Simulation summary

Q: What does MACE-MPA-0 (machine-learned potential) give for Be1 Pb4 S5 [#166]?
A: The elastic constant C11 is -368.4 GPa, the elastic constant C12 is 483.3 GPa, the elastic constant C13 is 49.30 GPa, the elastic constant C33 is 94.38 GPa and the elastic constant C44 is -58.33 GPa.

Task: estimate the PBEsol result for Hg1 Na1 P1 S4 [#82] (remark: doubtful: the cell is unstable against strain in DFT).
Answer: elastic constant C11 31.17 GPa, elastic constant C12 18.29 GPa, elastic constant C13 21.81 GPa, elastic constant C33 28.20 GPa and elastic constant C44 -33.03 GPa

Task: estimate the PET-OMat-S (machine-learned potential) result for Ca2OTe [P4/nmm].
Answer: elastic constant C11 70.36 GPa, elastic constant C12 81.19 GPa, elastic constant C13 18.30 GPa, elastic constant C33 90.05 GPa and elastic constant C44 18.81 GPa

Task: estimate the SevenNet-l3i5 (machine-learned potential) result for Lu1 Na1 O6 P2 [#146] (remark: doubtful: it relaxed to a cell whose proportions differ from the given one's by over 8%).
Answer: elastic constant C11 60.38 GPa, elastic constant C12 7.05 GPa, elastic constant C13 -1.71 GPa, elastic constant C33 3.17 GPa and elastic constant C44 -1.19 GPa

Task: estimate the PET-OMat-S (machine-learned potential) result for Zn3Al [Pm-3m].
Answer: elastic constant C11 126.4 GPa, elastic constant C12 42.27 GPa and elastic constant C44 -1.15 GPa

Task: estimate the SevenNet-l3i5 (machine-learned potential) result for B5 N4 Sb1 [#119].
Answer: elastic constant C11 581.0 GPa, elastic constant C12 145.5 GPa, elastic constant C13 153.4 GPa, elastic constant C33 280.9 GPa and elastic constant C44 -35.06 GPa

Task: estimate the MACE-MPA-0 (machine-learned potential) result for Pd5 Si4 Ti1 [#123].
Answer: elastic constant C11 143.0 GPa, elastic constant C12 158.5 GPa, elastic constant C13 155.3 GPa, elastic constant C33 183.5 GPa and elastic constant C44 28.78 GPa

Q: What does MACE-MPA-0 (machine-learned potential) give for Au1 Nb1 [#129]?
A: The elastic constant C11 is 229.6 GPa, the elastic constant C12 is 129.9 GPa, the elastic constant C13 is 140.1 GPa, the elastic constant C33 is 219.0 GPa and the elastic constant C44 is 61.44 GPa.

Task: estimate the PBEsol result for Nb3Ru2Cu [P4/mmm] (remark: doubtful: the cell is unstable against strain in DFT).
Answer: elastic constant C11 178.6 GPa, elastic constant C12 303.0 GPa, elastic constant C13 197.6 GPa, elastic constant C33 296.4 GPa and elastic constant C44 75.41 GPa

Task: estimate the PET-OMAD-S+D3(BJ) (machine-learned potential) result for Ag3 Au1 Se2 [#155].
Answer: elastic constant C11 93.56 GPa, elastic constant C12 85.81 GPa, elastic constant C13 29.19 GPa, elastic constant C33 92.09 GPa and elastic constant C44 -3.49 GPa

Task: estimate the PET-MAD-S 1.6 (machine-learned potential) result for Al5 Cu4 Pt1 [#123].
Answer: elastic constant C11 119.5 GPa, elastic constant C12 126.5 GPa, elastic constant C13 118.7 GPa, elastic constant C33 171.4 GPa and elastic constant C44 87.80 GPa

Q: What does PET-OMAD-S (machine-learned potential) give for TiPd2Zn [P4/mmm]?
A: The elastic constant C11 is 151.2 GPa, the elastic constant C12 is 166.7 GPa, the elastic constant C13 is 128.0 GPa, the elastic constant C33 is 220.7 GPa and the elastic constant C44 is 59.28 GPa.